First-principles data

| crystal | case | method | cell length a (monodomain) [Å] | single-domain lattice constant c [Å] |
|---|---|---|---|---|
| the 180° domain wall on (11-20) in wurtzite Ga0.817Sc0.183N | the armchair inversion boundary, one random arrangement of 240 sites | r2SCAN+rVV10 | 3.241 | 5.198 |